First-principles data

* Bi2Sb2TeSe5, sheet: GGA-PBE mixing energy relative to isostructural BiSbTe3 and BiSbSe3 sheets 19.10 meV atom⁻¹
* BiSbTeSe2, sheet: PET-OMAD-S (machine-learned potential) mixing energy relative to isostructural BiSbTe3 and BiSbSe3 sheets 20.45 meV atom⁻¹
* Bi2Sb2Te5Se, sheet: GGA-PBEsol mixing energy relative to isostructural BiSbTe3 and BiSbSe3 sheets 11.08 meV atom⁻¹